Computed values

Al4InAs4Sb in R3m, +0.5% isotropic strain within the (0001) plane
functional: SCAN
computed bandgap: 0.90 eV

D019 InNi3
functional: SevenNet-0 (machine-learned potential)
atomic volume: 13.1 Å³/atom